pristine NiSi(010) in the Pnma setting with b as the smallest lattice parameter, Zr atom (bonded to 4 N, and to Ni and Si of the surface) of intact adsorbed Zr(NEtMe)4, coverage = 0.44/nm2; r²SCAN+rVV10 (remark: the thin slab distorts; the surface is metastable, as it has a lower form; partly dissociated, with a bond stretched by over 18%); length of the shortest zirconium–nitrogen bond 2.06 Å; largest bond length d(Zr–N) 2.45 Å; distance from adsorbate Zr to the bonded surface Ni atom 2.99 Å; distance from adsorbate Zr to the bonded surface Si atom 3.09 Å; height along the surface normal, measured from the adsorbate-free slab's topmost heavy atom 2.3 Å